the reaction Al(C2H5)3* + ZrF4* → Al(C2H5)3F* + ZrF3* on Al-terminated D023-ZrAl3(110) by harmonic transition-state theory on rev-vdW-DF2 (remark: this method missed its lab check on barriers; the barrier may be too low, as DFT didn't follow the whole path) → 200 °C forward rate constant per site at unit coverages, log10(k/s⁻¹) -2.0, 300 °C forward rate constant per site at unit coverages, log10(k/s⁻¹) 0.9, 400 °C forward rate constant per site at unit coverages, log10(k/s⁻¹) 3.0, log10 of the backward rate constant in site⁻¹ s⁻¹ at 300 °C and unit coverages 5.8
reaction Al(CH3)3* → Al(CH3)2* + CH3* on Al-terminated γ-TiAl(110) precovered with 17.5 F per nm², cell cross-section 1.37 nm^2 by harmonic transition-state theory on rev-vdW-DF2 (remark: this method missed its lab check on clean surfaces' barriers; the surface itself rearranges; an adsorbed state may be short-lived; the layer has a lower arrangement that the search missed; the barrier may be too high, as the path starts above the reactants' lowest state; the search may have missed a lower arrangement of the layer; may include a further rebuilding of the surface) → log10(k_f/s⁻¹) at 200 °C 5.5, log10(k_f/s⁻¹) at 300 °C 6.6, log10(k_f/s⁻¹) at 400 °C 7.4